At the harmonic transition-state theory on r2SCAN+rVV10//rev-vdW-DF2 level, the reaction Al(dmap)(CH3)* → Al(dmap)* + CH3* on Al-terminated NiAl(100) (dmap: 1-dimethylamino-2-propoxide) (remark: the same calculation in rev-vdW-DF2 missed its lab check on barriers; no saddle was found on the path) shows a log10 of the forward rate constant in s⁻¹ (200 °C) of 12.1, a log10 of the forward rate constant in s⁻¹ (300 °C) of 12.2, a log10 of the forward rate constant in s⁻¹ (400 °C) of 12.4 and a log10 of the backward rate constant in s⁻¹ (300 °C, per site at unit coverages) of 7.2.